{"formula": "Hf2TiNi3PdAs4", "sg": "Pm", "xc": "r2SCAN", "mean Bader charge on hafnium atoms [e]": 1.71, "mean Bader charge on titanium atoms [e]": 1.40, "mean Bader charge on nickel atoms [e]": -0.16, "mean Bader charge on palladium atoms [e]": -0.49, "mean Bader charge on arsenic atoms [e]": -0.96}
{"formula": "KLiBr₂", "sg": "Cmcm", "xc": "r2SCAN+rVV10", "mean Bader charge on potassium atoms [e]": 0.85, "mean Bader charge on lithium atoms [e]": 0.89, "mean Bader charge on bromine atoms [e]": -0.87}
{"formula": "VFeBeAl", "sg": "F4̄3m", "xc": "r2SCAN", "mean Bader charge on vanadium atoms [e]": 0.73, "mean Bader charge on iron atoms [e]": -2.94, "mean Bader charge on beryllium atoms [e]": 0.62, "mean Bader charge on aluminum atoms [e]": 1.59}
{"formula": "Cs₄UNp₃Se₈", "sg": "R3̄m", "xc": "r2SCAN+rVV10", "mean Bader charge on cesium atoms [e]": 0.77, "mean Bader charge on uranium atoms [e]": 1.86, "mean Bader charge on neptunium atoms [e]": 1.79, "mean Bader charge on selenium atoms [e]": -1.29}
{"formula": "Sr₂Ca₂Zn₃", "sg": "R3̄m", "xc": "r2SCAN", "mean Bader charge on strontium atoms [e]": 1.15, "mean Bader charge on calcium atoms [e]": 1.26, "mean Bader charge on zinc atoms [e]": -1.60}
{"formula": "AuCrS₂", "sg": "R3̄m", "xc": "r2SCAN", "mean Bader charge on gold atoms [e]": 0.18, "mean Bader charge on chromium atoms [e]": 1.41, "mean Bader charge on sulfur atoms [e]": -0.80}
{"formula": "Te₂SO₇", "sg": "Pmn2₁", "xc": "r2SCAN+rVV10", "mean Bader charge on tellurium atoms [e]": 2.54, "mean Bader charge on sulfur atoms [e]": 4.06, "mean Bader charge on oxygen atoms [e]": -1.31}
{"formula": "Ti₆SnSb", "sg": "Pm3̄", "xc": "r2SCAN", "mean Bader charge on titanium atoms [e]": 0.60, "mean Bader charge on tin atoms [e]": -1.78, "mean Bader charge on antimony atoms [e]": -1.80}
{"formula": "ZrCoNiSi₂", "sg": "I4̄m2", "xc": "r2SCAN", "mean Bader charge on zirconium atoms [e]": 1.69, "mean Bader charge on cobalt atoms [e]": -0.58, "mean Bader charge on nickel atoms [e]": -0.67, "mean Bader charge on silicon atoms [e]": -0.22}
{"formula": "Hf4AuZnN2", "sg": "P-6m2", "xc": "r2SCAN", "mean Bader charge on hafnium atoms [e]": 1.66, "mean Bader charge on gold atoms [e]": -1.49, "mean Bader charge on zinc atoms [e]": -1.11, "mean Bader charge on nitrogen atoms [e]": -2.02}
{"formula": "SrVHO₂", "sg": "P4/mmm", "xc": "r2SCAN", "mean Bader charge on strontium atoms [e]": 1.58, "mean Bader charge on vanadium atoms [e]": 1.76, "mean Bader charge on oxygen atoms [e]": -1.37, "mean Bader charge on hydrogen atoms [e]": -0.61}
{"formula": "Na₃RuH₇", "sg": "P4₂/mnm", "xc": "r2SCAN", "mean Bader charge on sodium atoms [e]": 0.85, "mean Bader charge on ruthenium atoms [e]": 0.33, "mean Bader charge on hydrogen atoms [e]": -0.41}
{"formula": "Fr₂LaInCl₆", "sg": "Fm3̄m", "xc": "r2SCAN+rVV10", "mean Bader charge on francium atoms [e]": 0.91, "mean Bader charge on lanthanum atoms [e]": 2.08, "mean Bader charge on indium atoms [e]": 0.81, "mean Bader charge on chlorine atoms [e]": -0.78}
{"formula": "Y3Rh", "sg": "Cmcm", "xc": "r2SCAN", "mean Bader charge on yttrium atoms [e]": 0.94, "mean Bader charge on rhodium atoms [e]": -2.82}
{"formula": "Ba₅Au₂N₂", "sg": "C2/m", "xc": "r2SCAN+rVV10", "mean Bader charge on barium atoms [e]": 1.15, "mean Bader charge on gold atoms [e]": -1.08, "mean Bader charge on nitrogen atoms [e]": -1.79}
{"formula": "VFeIrGa", "sg": "F4̄3m", "xc": "r2SCAN", "mean Bader charge on vanadium atoms [e]": 1.15, "mean Bader charge on iron atoms [e]": 0.07, "mean Bader charge on iridium atoms [e]": -1.58, "mean Bader charge on gallium atoms [e]": 0.36}
{"formula": "Li₂InBr₃", "sg": "P4̄m2", "xc": "r2SCAN+rVV10", "mean Bader charge on lithium atoms [e]": 0.89, "mean Bader charge on indium atoms [e]": 0.74, "mean Bader charge on bromine atoms [e]": -0.84}
{"formula": "Ba3Pt4Sb4", "sg": "Immm", "xc": "r2SCAN+rVV10", "mean Bader charge on barium atoms [e]": 1.33, "mean Bader charge on platinum atoms [e]": -1.04, "mean Bader charge on antimony atoms [e]": 0.05}
{"formula": "Sn₂SiSe₄", "sg": "P2₁/m", "xc": "r2SCAN+rVV10", "mean Bader charge on tin atoms [e]": 0.97, "mean Bader charge on silicon atoms [e]": 2.25, "mean Bader charge on selenium atoms [e]": -1.05}
{"formula": "Sr₂Au₃Zn₅", "sg": "P4̄m2", "xc": "r2SCAN", "mean Bader charge on strontium atoms [e]": 1.43, "mean Bader charge on gold atoms [e]": -0.79, "mean Bader charge on zinc atoms [e]": -0.10}
{"formula": "C16H14N4O2S", "sg": "P-1", "xc": "r2SCAN+rVV10", "mean Bader charge on carbon atoms [e]": 0.10, "mean Bader charge on hydrogen atoms [e]": 0.07, "mean Bader charge on oxygen atoms [e]": -1.37, "mean Bader charge on nitrogen atoms [e]": -0.75, "mean Bader charge on sulfur atoms [e]": 3.16}
{"formula": "AuGe12Si16P3", "sg": "P1", "xc": "r2SCAN", "mean Bader charge on gold atoms [e]": -0.62, "mean Bader charge on germanium atoms [e]": -0.12, "mean Bader charge on silicon atoms [e]": 0.27, "mean Bader charge on phosphorus atoms [e]": -0.76}
{"formula": "Cs2CoAuI6", "sg": "Fmmm", "xc": "r2SCAN+U+rVV10", "mean Bader charge on cesium atoms [e]": 0.84, "mean Bader charge on cobalt atoms [e]": 0.79, "mean Bader charge on gold atoms [e]": 0.13, "mean Bader charge on iodine atoms [e]": -0.43}
{"formula": "Rb₂UCl₅", "sg": "Pnma", "xc": "r2SCAN+U", "mean Bader charge on rubidium atoms [e]": 0.87, "mean Bader charge on uranium atoms [e]": 2.15, "mean Bader charge on chlorine atoms [e]": -0.78}
{"formula": "NbNi₆Ga", "sg": "P6̄m2", "xc": "r2SCAN", "mean Bader charge on niobium atoms [e]": 1.23, "mean Bader charge on nickel atoms [e]": -0.29, "mean Bader charge on gallium atoms [e]": 0.51}
{"formula": "BiPtGaO₆", "sg": "P3̄1c", "xc": "r2SCAN", "mean Bader charge on bismuth atoms [e]": 2.51, "mean Bader charge on platinum atoms [e]": 1.75, "mean Bader charge on gallium atoms [e]": 2.03, "mean Bader charge on oxygen atoms [e]": -1.05}
{"formula": "Ti4Ta2Al3C3", "sg": "C2/c", "xc": "r2SCAN", "mean Bader charge on titanium atoms [e]": 1.44, "mean Bader charge on tantalum atoms [e]": 1.08, "mean Bader charge on aluminum atoms [e]": -0.62, "mean Bader charge on carbon atoms [e]": -2.03}
{"formula": "C₂H₇N₄SBr", "sg": "P1̄", "xc": "r2SCAN+rVV10", "mean Bader charge on carbon atoms [e]": 1.33, "mean Bader charge on hydrogen atoms [e]": 0.48, "mean Bader charge on nitrogen atoms [e]": -1.31, "mean Bader charge on sulfur atoms [e]": -0.04, "mean Bader charge on bromine atoms [e]": -0.75}
{"formula": "Sr₂NiO₃F", "sg": "I4mm", "xc": "r2SCAN+U", "mean Bader charge on strontium atoms [e]": 1.62, "mean Bader charge on nickel atoms [e]": 1.39, "mean Bader charge on oxygen atoms [e]": -1.25, "mean Bader charge on fluorine atoms [e]": -0.87}
{"formula": "KNOF₂", "sg": "Pnma", "xc": "r2SCAN", "mean Bader charge on potassium atoms [e]": 0.90, "mean Bader charge on nitrogen atoms [e]": 0.86, "mean Bader charge on oxygen atoms [e]": -0.41, "mean Bader charge on fluorine atoms [e]": -0.67}
{"formula": "triclinic CoV₂O₆", "xc": "r2SCAN+U", "mean Bader charge on cobalt atoms [e]": 1.52, "mean Bader charge on vanadium atoms [e]": 2.32, "mean Bader charge on oxygen atoms [e]": -1.03}
{"formula": "Ag₂Mn₂Fe(PO₄)₃", "sg": "C2", "xc": "r2SCAN+U", "mean Bader charge on silver atoms [e]": 0.73, "mean Bader charge on manganese atoms [e]": 1.61, "mean Bader charge on iron atoms [e]": 2.01, "mean Bader charge on phosphorus atoms [e]": 3.87, "mean Bader charge on oxygen atoms [e]": -1.52}